| Compound | Symmetry | Case | Method | Remark | CBM effective mass [m₀] |
|---|---|---|---|---|---|
| Ge2SiN4 | No. 9 | at 16 GPa | DFT-PBEsol | - | 0.41 |
| ScNbO4 | No. 115 | on the lattice of YNbO4 | mBJ | doubtful | 0.87 |
| Ca6N2PAs | P4/mmm | - | GLLB-SC | - | 0.35 |
| GeHf5N8 | No. 6 | - | optB86b-vdW | doubtful | 0.45 |
| Bi2Sb4Te9 | - | 2D slab, +1% biaxial strain in its plane | rSCAN | - | 0.11 |
| Ta2O5 | No. 59 | -0.5% biaxial strain in the (100) plane | DFT-PBE | - | 0.42 |
| HgCl2 | - | 2D slab | DFT-PBE | - | 0.66 |
| Y2NBr3 | No. 72 | at 3 GPa | DFT-PBEsol | - | 0.96 |
| InS | - | 2D slab, -2.4% uniaxial strain along a shortest lattice vector | AM05 | - | 0.25 |
| ScAlO3 | C2/m | - | DFT-PBE | doubtful | 1.44 |
| K2PdC2 | No. 164 | -0.75% biaxial strain in the (10-10) plane | WC | doubtful | 0.35 |
| GaAl2N3 | No. 8 | - | DFT-PBE | - | 0.27 |
| LaHfNO2 | Pmma | - | DFT-PBE | - | 0.58 |
| Ba3HfTi2O9 | No. 123 | +2% uniaxial strain along [001], other dimensions held | DFT-PBE | - | 0.68 |
| Sn3GeO8 | C2/m | -4.5% uniaxial strain along [100] | DFT-PBEsol | - | 0.18 |
| InGa4AlN6 | P3m1 | - | DFT-PBEsol | - | 0.17 |
| elpasolite K2NaAlF6 | - | +2% biaxial strain in the (111) plane | WC | - | 0.54 |
| 2H-CuScO2 | P63/mmc | -3% biaxial strain in the (0001) plane, other dimensions held | DFT-PBE | - | 1.08 |
| tetragonal CaTiO3 | I4/mcm | -3% uniaxial strain along [110], other dimensions held | DFT-PBEsol | doubtful | 0.73 |
| ZnPtO3 | No. 63 | at 4 GPa | DFT-PBE | - | 1.01 |
| orthorhombic SiP2 | No. 55 | +4.5% shear strain between [010] and [001] | PBE+D3(BJ) | - | 0.30 |
| 2H-WSSe | - | -2% biaxial strain in the (0001) plane | DFT (LDA) | - | 0.39 |
| Li2AsPS6 | No. 8 | +1% biaxial strain in the (100) plane | PBE+SOC | - | 2.40 |
| GaB3N3P | No. 25 | at 4 GPa | rev-vdW-DF2 | doubtful | 0.52 |